Simulation summary

- r-boron nitride, sheet, 1 monolayer: rev-vdW-DF2 cleavage energy 0.4 J/m^2
- HfTiTa2Si8 (Pm), neutral Ta vacancy (site 1 of 2), 24-atom cell, from the pure elements: r²SCAN formation energy E_f 1.2 eV